DFT results

a Si dangling bond (backed by two Si and one Ge) near the interface of SiO2 on Si0.5Ge0.5(001) strained to Si, 0.8 Å into the Si0.5Ge0.5 from interface 2, total charge 0, reaction: Si-H + NH3 → Si-NH2 + H2; r²SCAN (remark: one path at one site in one model; may include a change elsewhere in the stack; not checked against measurements); energy of the initial state relative to the neutral passivated site alone and NH3 in the gas: 0.70 eV; energy of the transition state relative to the neutral passivated site alone and NH3 in the gas: 1.75 eV; energy of the final state relative to the neutral passivated site alone and NH3 in the gas: 0.66 eV
a Si dangling bond (backed by three O) near the interface of SiO2 on Si(001) (model 3), 3.6 Å into the amorphous SiO2 from interface 2, total charge 0, reaction: Si-H + NH3 → Si-NH2 + H2; r2SCAN+rVV10 (remark: one path at one site in one model; the reactants have a lower arrangement; not checked against measurements); energy of the initial state relative to the neutral passivated site alone and NH3 in the gas: -0.23 eV